Computed values

Compound; Space group; Case; Functional; Work function φ [eV]
Ti3Mn; Fm-3m; (310) surface; DFT (r2SCAN); 3.56
MnCoAs; Pnma; (100) surface; DFT (r2SCAN); 3.71
Ti2NbBi; P42/mmc; (201) surface; DFT (LDA); 4.11
GdFe2Ge2; I4/mmm; (102) surface; DFT (r2SCAN); 3.69